DFT results

According to HISS, the (100) surface plane of In$_3$Al$_2$P$_2$As$_3$ in Imm2 (slab thickness = 8.2 Å) has a calculated bandgap energy of 2.05 eV.